Computed values

crystal & space group & method & frequency of the lowest Γ-point optical mode (negative values denote imaginary frequencies) [1/cm] \\
\hline
TiNb$_2$Mo$_3$ & Cmmm, no. 65 & HSE06 hybrid DFT & 128.1 \\